GGA-PBE gives Te [P6/mmm] a formation energy of 0.22 eV per atom. In experiments on Te (amorphous), the formation enthalpy is 2.7 kcal/mol, or 0.117 eV/atom (298 K, relative to crystalline Te).

r²SCAN predicts that Sr2CaTeO6 [P21/c] has a formation energy of -2.62 eV per atom.

r²SCAN gives rhombohedral N$_{3}$TaTh [R$\bar{3}$c, no. 167] a formation energy of -1.68 eV per atom.

r²SCAN gives Gd6InSn [Fm-3m] a formation energy of -0.47 eV per atom.

r2SCAN+rVV10 gives orthorhombic O$_{6}$Sb$_{2}$U [Cmc2$_{1}$, no. 36] a formation energy of -2.25 eV per atom.

r²SCAN predicts that orthorhombic CdCuNa [Imma, no. 74] has a formation energy of 0.03 eV per atom.

r²SCAN gives U3Rh2HgZn3 [P-62m] a formation energy of -0.35 eV per atom.

r2SCAN+D4 gives rhombohedral Mo$_{3}$O$_{8}$Zn$_{2}$ [R3m, no. 160] a formation energy of -1.99 eV per atom.

r²SCAN gives orthorhombic HgIBr (mercury(II) bromide iodide) [Cmc2$_{1}$, no. 36] a formation energy of -0.46 eV per atom.

r²SCAN gives MgAg2Sn [Fm-3m] a formation energy of -0.03 eV per atom.

r²SCAN predicts that rhombohedral CoIrMnSi [R$\bar{3}$m, no. 166] has a formation energy of -0.55 eV per atom.

r2SCAN+rVV10 gives trigonal CsH$_{2}$K [P$\bar{3}$m1, no. 164] a formation energy of -0.26 eV per atom.

r2SCAN+rVV10 gives tetragonal BaBi$_{2}$Rh$_{2}$ [I4/mmm, no. 139] a formation energy of -0.48 eV per atom.

r²SCAN predicts that monoclinic CuH$_{2}$Rb [C2/c, no. 15] has a formation energy of -0.20 eV per atom.

r2SCANh predicts that triclinic AlBe$_{3}$CuSe$_{5}$ [P1, no. 1] has a formation energy of -0.89 eV per atom.

r²SCAN predicts that tetragonal Be$_{2}$Pd$_{5}$Tl [P4/mmm, no. 123] has a formation energy of -0.45 eV per atom.